DFT results

tetragonal Pd2NiIn [P4/mmm, no. 123]; DFT (r2SCAN); computed band gap 0.0 eV